- AuBe2Cu in P4/mmm: r²SCAN energy of formation -0.09 eV/atom
- O6Sb2W in Pc: r2SCAN+rVV10 density 6.95 g/cm³, energy above competing phases -33 meV/atom, cohesive energy 5.33 eV/atom; vs expt.: O6Sb2W (tungstibite, P21212): density = 6.9 g/cm³ (single crystal)